Task: estimate the RPBE on r²SCAN geometries result for a Cd atom occupying an Al lattice site (CdAl) in AlSc in Pm-3m (element-rich limits at μi = μi(pure element) or where a vacancy formation energy reaches zero, other compounds neglected) (remark: not checked against measurements).
Answer: dissolution energy of Cd from bulk Cd (Sc-rich) -0.50 eV and dissolution energy of Cd from bulk Cd (Al-rich) 0.37 eV

Q: What does PBEsol on r²SCAN geometries give for an additional gold atom in the amorphous Pd80Si20 matrix (relaxation started from the biggest holes in the network, averaged over sites) (remark: not checked against measurements; a learned potential made the glass)?
A: The solution energy referenced to bulk Au is 0.70 eV.

Task: estimate the r2SCAN result for Pt at an interstitial site (Pt_i) in nickel disilicide in Fm-3m (remark: not checked against measurements; it pushes an atom of Ni off its site).
Answer: solution energy of Pt relative to bulk Pt 1.07 eV

Task: estimate the optB86b-vdW on r²SCAN geometries result for a Hf atom occupying a Si lattice site (HfSi) in rhodium silicide in Pnma (element-rich limits at μi = μi(pure element) or where a vacancy formation energy reaches zero, other compounds neglected) (remark: not checked against measurements).
Answer: dissolution energy of Hf from bulk Hf (Rh-rich) -0.40 eV and dissolution energy of Hf from bulk Hf (Si-rich) 1.17 eV